Calculated properties

monoclinic HfO2 (P21/c), Ca on Hf's site next to N on O's site, charge +2, spin 1/2, on the O site with 3 Hf at a mean 2.08 Å, about C1 symmetry, nucleus: O with 3 Hf at 2.13 to 2.20 Å and 1 Ca at 2.32 Å, 2.68 Å from the atom with the most spin by HSE -> ¹⁷O A-tensor eigenvalue of smallest magnitude 0.14 MHz, ¹⁷O A-tensor eigenvalue of intermediate magnitude 0.20 MHz, ¹⁷O principal hyperfine coupling constant (largest in magnitude) -9.45 MHz, core-polarisation term of the isotropic ¹⁷O HFCC 2.40 MHz
Ru (P63/mmc), randomly placed W atoms on Ru sites, 12.0 per 100 lattice sites by GGA-PBEsol -> N(EF) 0.77 states/(eV atom)